Formula & Space group & Theory & Mean Bader charge (Zr) [e] & Mean Bader charge (Ti) [e] & Mean Bader charge (Mo) [e] & Mean Bader charge (Pd) [e] \\
\hline
ZrTiMoPd & #216 & DFT (r2SCAN) & 1.35 & 1.27 & -1.07 & -1.54 \\